Calculated properties

formula  space group  case  functional  longest Al bond length in the first coordination shell [angstrom]  average transverse strain [%]
monoclinic InGa2AlO6  Cm  -3% axial strain in the [100] direction  DFT (PBE)  2.098  0.865